Simulation summary

Calculations on Na2CdPbO4 (sodium cadmium lead oxide) (I-42m) with DFT-PBEsol yield a mean electron effective mass of 0.26 electron masses.

Calculations on C1 N4 Si3 (Pm) with DFT (r2SCAN) yield a mean electron effective mass of 0.52 electron masses.

Calculations on Cd1 Na2 Se4 Si1 (I-4) with r2SCAN+D3(BJ) yield a mean electron effective mass of 0.25 electron masses.

With DFT-PBEsol, we obtain for As2 F2 O6 Ti1 (P-3m1) (remark: doubtful) a mean electron effective mass of 0.86 electron masses.

Calculations on Mn3 S2 Te2 Zn1 (Pm) with r2SCAN+rVV10 yield a mean electron effective mass of 1.35 electron masses.

Calculations on Ge1 Rb2 Se4 Zn1 (I-42m) with DFT (r2SCAN) yield a mean electron effective mass of 0.55 electron masses.

Calculations on Mg2 Se1 Te5 Zn4 (P3m1) with PBEsol+D3(BJ)+U yield a mean electron effective mass of 0.15 electron masses.

Calculations on Cd3 Mg1 S2 Se2 (Cmm2) with DFT (LDA) yield a mean electron effective mass of 0.12 electron masses.

With DFT (r2SCAN), we obtain for Br2 Cl1 Cs3 (Cmcm) a mean electron effective mass of 0.41 electron masses.

Calculations on As1 Ga4 P2 Sb1 (P-4m2) with mBJ yield a mean electron effective mass of 0.15 electron masses.

With DFT (r2SCAN), we obtain for Mg5 S2 Se3 Te1 Zn1 (P1) a mean electron effective mass of 0.22 electron masses.

With rMS-RPBEl, we obtain for Cd2 In1 Li1 S2 Se2 (Fmm2) a mean electron effective mass of 0.20 electron masses.

Calculations on S1 Se2 Te1 Zn4 (R3m) with hybrid DFT (HSE06) yield a mean electron effective mass of 0.15 electron masses.

Calculations on Fr2Ag3Au3S4 (P-1) with BEEF-vdW (remark: doubtful) yield a mean electron effective mass of 0.55 electron masses.

With DFT (r2SCAN), we obtain for BaAg2HfSe4 (barium silver hafnium selenide) (I222) a mean electron effective mass of 0.63 electron masses.

With DFT (r2SCAN), we obtain for distrontium germanide (Fm-3m) a mean electron effective mass of 0.59 electron masses.

With HSEsol+SOC, we obtain for Mg4 Pb1 Se3 Te2 (Cm) (remark: doubtful) a mean electron effective mass of 0.91 electron masses.

With DFT (r2SCAN), we obtain for Mg1 O6 Sc2 Si1 (R-3) a mean electron effective mass of 1.87 electron masses.

Calculations on CsAuCdTe2 (cesium gold cadmium telluride) (Cmme) with DFT (r2SCAN) (remark: doubtful) yield a mean electron effective mass of 0.49 electron masses.

With DFT-PBEsol, we obtain for SrPbSn2O6 (strontium lead tin oxide) (R3) a mean electron effective mass of 0.63 electron masses.

With SOGGA, we obtain for HgTl2PbBr4 (mercury thallium lead bromide) (C2/m) a mean electron effective mass of 0.32 electron masses.

Calculations on Ag1 Cu1 In2 S2 Te2 (C2) with hybrid DFT (HSE06) yield a mean electron effective mass of 0.11 electron masses.

With DFT-PBEsol, we obtain for KLi2PO3S (Cm) a mean electron effective mass of 0.48 electron masses.

With r2SCAN+D3(BJ), we obtain for ordered SiSe0.5S1.5 (P21) a mean electron effective mass of 0.58 electron masses.